AlN(10-10), with one NH2 on each top Al and one H on each top N, after replacing 2.2 NH2 per nm² by Cl (0.93 nm² surface cell) was studied in r2SCAN+rVV10 (remark: from a provisional projection), where its baseline mean ICOHP per surviving Al–N back bond, prior to modification, surface Al that goes on to bond 1 added Cl equals -5.41 eV and its post-modification mean ICOHP of surviving back bonds to N at surface Al bonded to 1 added Cl equals -5.56 eV.